crystal, symmetry, system, theory, remark, result
the aqueous oxidation of the Ge-H bond of GeH2(SiH3)-H (a cluster model of SiGe) by ClO⁻, -, "3 further explicit waters, etchant at 1 mol/L, one-step oxidation", r²SCAN-D4/SMD//B3LYP-D4, "this method missed its lab check; B3LYP-D4 and ωB97M-V disagree, so the saddle may be misplaced; only the oxidant's O transfer was searched, and its Cl transfer may be much faster; ωB97M-V's barriers for Ge and SiGe are far above those from measured etch rates", Gibbs free energy barrier at 25 °C (largest rise from the reactants or any preceding minimum) 77.5 kJ mol⁻¹; log10(k_Eyring/s⁻¹) per bond at 25 °C with 1 mol/L etchant -0.8
cubic BAs, "F-43m, No. 216", Mn atom occupying a B lattice site (Mn_B), r²SCAN with HSE06 band edges, less sure for a partly filled d or f shell; this method missed its lab check, E(+1/0) - E_VBM 0.36 eV; E_CBM - E(+1/0) 1.47 eV; E(0/-1) - E_VBM 0.96 eV; E_CBM - E(0/-1) 0.87 eV
"initially bare Si(111), with adatoms and rest atoms (2×2), after adsorbing 5.2 Br per nm²", -, 1.53 nm² cell, r²SCAN+rVV10, "a rebuilt layer, which a real surface needn't reach", number of broken back bonds per cell 7
reaction Ti(N(CH3)2)2Cl2* → Ti(N(CH3)2)2Cl* + Cl* on Si-terminated C49-TiSi2(021) (axes a < c < b), -, -, harmonic transition-state theory on optB88-vdW//rev-vdW-DF2, "the same calculation in rev-vdW-DF2 missed its lab check on barriers; no saddle, as the path falls straight to the products", "log10 of the forward rate constant in s⁻¹ at 200 °C 10.8; log10 of the forward rate constant in s⁻¹ at 300 °C 11.0; log10 of the forward rate constant in s⁻¹ at 400 °C 11.2; log10 of the reverse rate constant in s⁻¹ at 300 °C, per site at unit coverages 8.0; common logarithm of the reaction probability per molecule striking the surface from the gas at 300 °C 0.0"
polar orthorhombic ZrO2 with Sn substituting for 6.25% of the cations, -, "+2% biaxially strained (001) film, disorder represented by a single Zr30Sn2O64 SQS, concerted polarization flip, polar and spacer layers exchanging roles", r²SCAN+rVV10, not checked against measurements, "energy offset of the reversed-polarization state from the starting state, without dopant migration 0.0 meV per formula unit; spontaneous polarisation along c, taken as half the switched charge 41.3 μC cm⁻²"
(111) face of bare silver, -, "ordered monolayer of the phosphonic acid C18H39O3P (R-PO(OH)2 → RPO3* + H2, R = octadecyl), packing density 3.47 molecules/nm², 1 per supercell", optB88-vdW on rev-vdW-DF2 geometries, not checked against measurements, monolayer formation energy per molecule from the uncoated substrate and the vapor (negative values favorable) -2.10 eV
"Ge(100)(2×1) with 0.5 ML OH and 0.5 ML H paired on each dimer, with OH confined to one side of the row", -, "O atom (in HO4Ru; bonded to Ru, and to 2 Ge of the surface) of reacted RuO4 (turned into HO4Ru (with H from the slab, on Ge)), θ = 0.78 nm⁻²", r²SCAN+rVV10, other products may be lower, O-Ru bond distance 2.10 Å; minimum O–Ge bond distance to the substrate 1.83 Å; longest O–Ge bond length to the surface 1.87 Å; Δz above the uppermost heavy atom of the adsorbate-free surface -0.9 Å
β-Si3N4(0001) with 6.0 NH2 and 6.0 NH per nm², -, "reaction N-H* + SiH2Me2 → N-SiHMe2* + H2 (first ligand exchange), 1.50 nm² cell", r²SCAN+rVV10, -, final length of the Si-N bond formed in the reaction 1.72 Å
MgO, "Fm-3m, No. 225", "interstitial C (C_i), charge state +4", PBEsol (partly with r²SCAN force constants) + T-matrix, not checked against measurements; the defect's scattering is probably a little low; a charged defect's resonance can depend on the cell's size, "minimum resonant phonon-scattering frequency, sharp or broad, from the phase shifts δ(ω) 4.2 THz"
gas-phase dissociative ionization e⁻ + SbCl3(SMe2) → SbCl3 + Me2S⁺ + 2 e⁻, -, -, PBE0-D3(BJ)//ωB97X-D3(BJ), not checked against measurements, thermodynamic threshold (T = 0 K) 8.92 eV
clean (110) surface of molybdenum, -, "C atom (bonded to H, 2 C and Co; one of 3 alike) of intact adsorbed CoCp2, θ = 0.89 nm⁻²", PBEsol ΔSCF on r²SCAN+rVV10 geometries, "not checked against measurements; partly dissociated, with a bond stretched by over 18%", E_B(C 1s) + Φ(adsorbate-free surface) − E_B(C 1s of C bonded to 4 H in gas-phase CH4) -1.90 eV
amorphous oxide with a metal composition of In:Ga:Zn = 1:1:2, -, hydroxyl's O at an O vacancy holding two H (charge +2), LAK ΔSCF on r²SCAN geometries, a learned potential made the glass; some sites include a lasting rearrangement of the glass, 1σ width of the O 1s core-level shift (CLS) distribution for 8 sites 0.30 eV
3C-SiC, -, "defect pair of an O atom occupying a C lattice site and an Al atom occupying a Si lattice site (O_C–Al_Si), ground-state configuration in each charge state", hybrid DFT (HSE06), not checked against measurements, "charge-state +1 relaxation volume, Fermi level pinned to the valence band edge 1.0 Å³; defect relaxation volume in charge state +1 at E_F = E_CBM 0.6 Å³; change in formation energy per unit tensile biaxial strain in the (001) plane for charge state +1 with the Fermi level at the valence band maximum -19 meV/%; strain derivative of the defect formation energy for uniaxial stress along [110] (tensile strain positive), charge state +1, E_F at the VBM, minimum over defect orientations -12 meV/%; upper limit over orientations of the formation energy vs. tensile strain slope, uniaxial stress along [110], charge +1, Fermi energy at the valence band edge -9 meV/%"
amorphous oxide with a metal composition of In:Ga:Zn = 2:1:2, -, "O atom (bonded to 1 In, 1 Ga and 1 Zn; 3.17 Å from the defect) at interstitial H (charge +1; as a hydroxyl; nearest metals Zn at 2.4 Å, Zn at 2.5 Å, Zn at 2.5 Å, In at 2.6 Å and In at 3.0 Å)", DFT (r2SCAN), such values missed their lab check; a learned potential made the glass; includes a lasting rearrangement of the glass, ¹⁷O quadrupole coupling C_Q (eQV_zz/h) -4.57 MHz; quadrupole asymmetry parameter η 0.64
amorphous Ga-Zn oxide (Ga:Zn = 1:5), -, "Ga atom (bonded to 4 O; 2.88 Å from the defect) at an O vacancy holding two H (charge +2; as one H on metal and a hydroxyl; the missing O was bonded to 2 Ga and 1 Zn; nearest metals Ga at 1.7 Å, Zn at 2.0 Å, Ga at 2.9 Å, Zn at 3.0 Å and Ga at 3.3 Å)", DFT (r2SCAN), "not checked against measurements; a learned potential made the glass; without the cell's charged background, about 0.2 eV higher per unit of positive charge; with the core hole its sign may differ", "initial-state Ga 1s binding energy relative to the average for gallium in the defect-free film 0.76 eV; Ga 1s binding energy shift in the initial-state approximation, relative to the same atom without the defect 0.74 eV"
(110) face of bare tantalum, -, "ordered monolayer of the sulfonic acid C18H38O3S (R-SO3H → RSO3* + ½ H2, R = octadecyl), packing density 4.35 molecules/nm², 1 per supercell", BEEF-vdW on rev-vdW-DF2 geometries, "this kind of calculation missed its lab check; such changes were mostly too negative; its size may be too small, as electrons can leak through the layer", work function shift relative to the uncoated surface -3.25 eV
amorphous oxide with a metal composition of In:Ga:Zn = 1:1:4, -, "12 O atoms (those within 4 Å of the defect) at an O vacancy (charge +2; the missing O was bonded to 2 In and 2 Zn; nearest metals Zn at 2.2 Å, Zn at 2.2 Å, Ga at 2.7 Å, In at 2.8 Å and In at 2.9 Å)", DFT (r2SCAN), "not checked against measurements; a learned potential made the glass; without the cell's charged background, about 0.2 eV higher per unit of positive charge", mean initial-state chemical shift in O 1s binding energy with respect to the same sites in the defect-free host 0.23 eV
"fluorinated monoclinic HfO2(-111), with 18.3 F per nm², after adding 3.1 HF per nm²", -, "one impact of a neutral 25 eV Ar atom, perpendicular incidence, target point 0.1 Å from the highest Hf, line 0.82 Å from F lying 1.7 Å above the top and 0.10 Å from Hf lying at the top, substrate at 0 K", r²SCAN molecular dynamics, "not checked against measurements; the total energy wasn't well conserved; one trajectory, not a mean", outgoing kinetic energy of the scattered argon projectile 5.48 eV; Ar energy retention on reflection 21.9 %
solid Ga2(C5H4N)2(Me)4 (C5H4N has SMILES [c-]1ccccn1), -, "ordered representation of a disordered molecular crystal, in space group C2/c, primitive cell containing 4 formula units", rev-vdW-DF2, "this method missed its lab check on differences between like compounds; melting and decomposition are ignored; this method overstates metal-organics' vapor pressures, on average over tenfold; this functional's sublimation energies depend on the pseudopotentials", log10 of the 25 °C saturation vapor pressure in Pa -3.6; log10 of the 100 °C saturation vapor pressure in Pa 0.5; log10 of the 150 °C saturation vapor pressure in Pa 2.3; log10 of the 200 °C saturation vapor pressure in Pa 3.8; temperature at which the vapour pressure of the solid reaches 1 Torr 417 K
*RuH(PF3) → *Ru(PF3) + *H on the Al/Ru-terminated RuAl(110) facet, -, -, rev-vdW-DF2, this method puts whole depositions too far uphill; a ligand is bound by another atom than usual, ΔE of reaction with adsorbates at infinite separation 0.29 eV
"MgZnO2(Pmc21):Ga_Mg 12.5%, 2.6×10²¹ cm⁻³", -, "non-SOC calculation, ordered alloy host at its undoped r2SCAN lattice constants, periodic neutral impurity array", TASK on r²SCAN geometries, not checked against measurements, free electrons per dopant 1
ferroelectric orthorhombic (Pca2_1) HfO2(001) sandwiched between RhAl(110) electrodes under short-circuit conditions, -, "8 cation planes thick, CsCl-type RhAl strained to fit the film, abrupt single-domain model, polarization counted from cubic fluorite, polarized from bottom to top, with one O moved from the film's outermost layer into the electrode at the top interface, one per 79 Å², neutral cell, planes counted from the interface that the polarization points away from", r²SCAN+rVV10, not checked against measurements; an electrode reconstructed, mean net Bader charge on the cations of cation layer 1 2.52 e; mean net Bader charge on the cations of cation layer 2 2.65 e; mean net Bader charge on the cations of cation layer 3 2.65 e; mean net Bader charge on the cations of cation layer 4 2.65 e; mean net Bader charge on the cations of cation layer 5 2.66 e; mean net Bader charge on the cations of cation layer 6 2.66 e
aqueous-phase scission of the Si-O linkage by H3PO4 with H3O⁺ in the Si(OSiH3)(CH3)2-OSiH3 cluster representing a low-κ organosilicate dielectric, -, associative route in 1 M pre-associated etchant with 3 extra explicit solvent waters, LC-ωPBE-D3(BJ)/SMD//B3LYP-D4, this method missed its lab check, Gibbs free energy barrier at 25 °C (largest rise from the reactants or any preceding minimum) 79.5 kJ mol⁻¹; base-10 logarithm of the per-bond Eyring rate in s⁻¹ at 25 °C and a pre-associated etchant concentration of 1 mol L⁻¹ -1.1
gas-phase dissociative ionization e⁻ + LaCp2H → LaCpH⁺ + Cp + 2 e⁻, -, -, PBE0-D3(BJ)//ωB97X-D3(BJ), not checked against measurements, thermodynamic threshold (T = 0 K) 9.19 eV